Calculated properties

transition-state theory with Eckart tunneling on ωB97M-V//ωB97X-D3(BJ) gives the gas-phase ligand exchange TiH(CH3)Cp2 + SiH4 → TiH2Cp2 + SiH3CH3 (remark: not checked against measurements) a log10 k_HPL at 100 °C (k in cm³/molecule/s) of -25.5, a log10 k_HPL at 200 °C (k in cm³/molecule/s) of -23.3, a log10 k_HPL at 300 °C (k in cm³/molecule/s) of -21.9 and a log10 k_HPL at 400 °C (k in cm³/molecule/s) of -20.8. transition-state theory with Eckart tunneling on PBE0-D3(BJ)//ωB97X-D3(BJ) predicts that the bimolecular gas-phase exchange GeCl3CH3 + Al(CH3)3 → GeCl2(CH3)2 + Al(CH3)2Cl (remark: not checked against measurements) has a log10 k_HPL at 100 °C (k in cm³/molecule/s) of -22.6, a log10 k_HPL at 200 °C (k in cm³/molecule/s) of -21.1, a log10 k_HPL at 300 °C (k in cm³/molecule/s) of -20.1 and a log10 k_HPL at 400 °C (k in cm³/molecule/s) of -19.4.